{"formula": "reaction Ru(C2H5)Cp(CO)2* → Ru(C2H5)Cp(CO)* + CO* on Ru(0001) precovered with 7.5 NH per nm²", "case": "surface cell area 1.59 nm²", "xc": "optB88-vdW//rev-vdW-DF2", "remark": "the same calculation in rev-vdW-DF2 missed its lab check on clean surfaces' barriers; the layer has a lower arrangement that the search missed", "activation barrier relative to the adsorbed reactant [eV]": 0.21, "saddle-point energy with respect to the gaseous reactant [eV]": -1.69, "transition-state destabilisation relative to the clean surface, both energies referenced to the gas (positive = less stable) [eV]": 0.90}
{"formula": "the reaction Rh(C2H4)2(acac)* → Rh(CH3C(O)CHC(CH2)O)(C2H4)2* + H* on Rh(111) precovered with 10.2 Si per nm²", "case": "1.57 nm² cell, acac: acetylacetonate", "xc": "rev-vdW-DF2", "remark": "this method missed its lab check on clean surfaces' barriers; the surface itself rearranges; a bond is so stretched that an adsorbate may be little more than its pieces; an adsorbed state may be short-lived", "activation barrier relative to the adsorbed reactant [eV]": 1.11}